| Compound | Symmetry | Case | Method | Remark | Enthalpy of formation [eV atom⁻¹] |
|---|---|---|---|---|---|
| Na2PbBr4 | C2/m | - | r²SCAN | - | -1.53 |
| Fe-Co-Pt-Cu compound FeCo4Pt6Cu | Pmm2 | - | HSE06 | doubtful: the cell isn't fully relaxed | -0.48 |
| Pt2Co5Cu | Cmmm | - | PET-OMat-S (machine-learned potential) | - | -0.02 |
| FeCo2Al3 | I4/mmm | I4/mmm order with 56% unlike pairs | HSE06 | doubtful: it includes the strain energy of another functional's geometry | -0.28 |
| AgAu6In2 | C2/m | - | BLYP | doubtful: it includes the strain energy of another functional's geometry | 0.02 |
| barium bismuth indium sulfide Ba2BiInS5 | Cmc2_1 | - | LAK | doubtful: it includes the strain energy of another functional's geometry | -1.53 |
| SrHfN2O8 | P-3 | - | LDA | doubtful: it includes the strain energy of another functional's geometry | -1.85 |
| Cs2SnI6 | Fm-3m | - | PBEsol | - | -1.14 |
| strontium iron copper phosphide Sr2FeCuP2 | P-6m2 | - | HSE06 | not the ground state | -0.78 |
| KAlSe2 | I-42d | - | r²SCAN | - | -1.30 |
| Pt2SeO | P4/mmm | - | AM05 | - | 0.53 |
| InGa5P2Bi4 | P3m1 | - | LDA | doubtful: it includes the strain energy of another functional's geometry | 0.03 |
| Ta-Ir-Rh-Co compound Ta4IrRhCo2 | Amm2 | - | BEEF-vdW | doubtful: it includes the strain energy of another functional's geometry | -0.26 |
| beryllium copper gallium selenide BeCuGaSe3 | Cm | Cm order with 57% unlike pairs | PET-OMat-S+D3(BJ) (machine-learned potential) | - | -0.49 |
| francium platinum fluoride Fr2PtF5 | P4/mmm | - | r²SCAN+rVV10 | doubtful: it includes the strain energy of another functional's geometry | -2.30 |
| Mg3Al2S5Se | R3 | - | HSE06 | - | -1.34 |
| yttrium silver telluride YAgTe2 | P-3m1 | - | r²SCAN | - | -1.09 |
| LaPtGeN | P4/nmm | - | PET-OMat-S (machine-learned potential) | - | -0.97 |
| PbSi2Ge3 | C2221 | - | PET-MAD-S 1.6 (machine-learned potential) | - | 0.13 |
| cobalt lithium gallium germanide Co4LiGaGe2 | P4/mmm | - | HSE06 | doubtful: it includes the strain energy of another functional's geometry | -0.01 |
| Rh-Ni-Ru-Al compound Rh3Ni3Ru2Al8 | P4/mmm | - | r²SCAN | - | -0.90 |
| cesium sodium gold antimonide CsNa2Au3Sb2 | R-3m | - | PET-OMat-S (machine-learned potential) | - | -0.42 |
| Ba-Co-Au compound Ba2CoAu | R3m | - | PET-OMat-S (machine-learned potential) | - | -0.12 |
| gold copper bromide AuCuBr6 | P3 | - | r²SCAN | - | -0.26 |